Mg6VH16 (Fm-3m)
functional: r2SCAN
density of states at the Fermi level: 0.050 per eV per atom

Ag2PdGaF6 (P-1)
functional: HSE06
calculated energy band gap: 2.22 eV

Sc11Ni4Al9 (Cmmm, No. 65)
functional: r2SCAN
bare conduction-electron plasma energy Ep: 2.74 eV
minimum Drude plasma frequency over polarization directions: 1.51 eV
lowest bulk plasmon energy: 14.51 eV
−Re(ε)/Im(ε) at a wavelength of 633 nm: 0.02
solar-weighted absorptance of an optically thick sample: 43 %
luminous transmittance of a 10 nm thick film: 23 %

MnAs2Te4 (C2/m)
functional: r2SCAN+rVV10
mean atomic volume: 28.4 Å3/atom

C10H6CaN4O4 (I41/amd, No. 141)
functional: r2SCAN+rVV10 shifted to the HSE06 gap
ordinary index no at 589 nm (E ⊥ c): 1.69
refractive index along the c axis at 589 nm: 1.85

CaMn(SO4)2 (P-3m1, No. 164)
functional: r2SCAN+U
energy above the convex hull: 51 meV/atom
density ρ: 3.05 g/cm3

Na4Sr3P4 (Immm, No. 71)
functional: r2SCAN shifted to the HSE06 gap
long-wavelength limit of the optical refractive index n∞: 2.65
electronic dielectric constant: 7.04
index of refraction n for 589 nm light: 2.94
birefringence Δn at long wavelengths: 0.182
refractive-index anisotropy at 589 nm: 0.198
direct-transition absorption onset at α = 1 × 10⁴ cm⁻¹: 1.10 eV

Ba2Pd6PtSb (C2/m, No. 12), 121Sb Mössbauer spectroscopy
functional: r2SCAN
δ(Sb) relative to InSb: 1.77 mm/s
eQV_zz(Sb): 6.50 mm/s
electric field gradient Vzz at Sb: -14.8 ×10²¹ V/m²
(Vxx − Vyy)/Vzz at the Sb site: 0.42

Rb5KF7 (Cmcm, No. 63)
functional: r2SCAN
spontaneous magnetization: 0.041 T

Fr3Ce(PO4)2 (P-3m1, No. 164)
functional: r2SCAN+U
energy offset ΔE to the next same-spin valence band: 2.26 eV
energy separation between the spin-up and spin-down valence-band maxima: 2.27 eV

CuAgAuGa (F-43m, No. 216)
functional: r2SCAN
mean Bader charge on copper atoms: 0.25 e
mean Bader charge on silver atoms: -0.07 e
mean Bader charge on gold atoms: -0.73 e
mean Bader charge on gallium atoms: 0.55 e

La2NiRu (P21/m, No. 11)
functional: r2SCAN
enthalpy of formation: -0.25 eV per atom

DyRuGa3 (Pm-3m)
functional: r2SCAN
density of states at the Fermi level: 0.33 per eV per atom

ordered ZrPdCuIn0.5Al0.5 (P-4m2, No. 115)
functional: r2SCAN
absorptive part of the interband relative permittivity at 0.5 eV: 16
absorptive part of the interband relative permittivity at 0.75 eV: 29
absorptive part of the interband relative permittivity at 1 eV: 34
absorptive part of the interband relative permittivity at 1.25 eV: 29
absorptive part of the interband relative permittivity at 1.5 eV: 23
absorptive part of the interband relative permittivity at 2 eV: 12

antimony sulfate (R-3, No. 148)
functional: r2SCAN shifted to the HSE06 gap
direct-transition absorption onset at α = 1 × 10⁴ cm⁻¹: 5.84 eV
calculated absorption onset relative to the band gap: 0.05 eV
direct-transition absorption onset at α = 10 × 10⁴ cm⁻¹: 5.99 eV
coefficient of direct absorption for 589 nm light: 0.00 per μm
theoretical maximum power conversion efficiency of a 0.5 μm thick solar cell from direct absorption: 0.0 %

LaY2Pd (Cmcm, No. 63)
functional: r2SCAN
normalized volume derivative of the magnetic moment, (V/M)(dM/dV): 1.13
bulk modulus of elasticity: 40.7 GPa